{"formula": "Zr6N", "sg": "P-31m, #162", "xc": "DFT (LDA)", "calculated band-gap energy [eV]": 0.0}
{"formula": "CTe2", "sg": "P4_2/mnm, #136", "xc": "HSE12s", "calculated band-gap energy [eV]": 1.6}
{"formula": "K2CaMn2Te4", "sg": "Cm", "xc": "hybrid DFT (HSE06)", "calculated band-gap energy [eV]": 2.7}
{"formula": "Pb2LiCuS2F2", "sg": "P-4m2, #115", "case": "(001) in-plane biaxial strain of -3.6%, no out-of-plane cell relaxation", "xc": "hybrid DFT (HSE06)", "calculated band-gap energy [eV]": 2.2}